We ran hybrid DFT (HSE06) on an Au dopant on an Al site (AuAl) in glassy AlN (remark: this method missed its lab check in oxides; a learned potential made the glass) and found that its standard deviation over sites of the vertical level above valence band (charge +1 to 0) is 0.32 eV, its standard deviation over sites of the vertical level above valence band (charge 0 to -1) is 0.58 eV, its standard deviation over sites of the vertical level above valence band (charge -1 to 0) is 0.32 eV, its standard deviation over sites of the vertical level above valence band (charge -1 to -2) is 0.43 eV and its standard deviation over sites of the vertical level above valence band (charge -2 to -1) is 0.23 eV.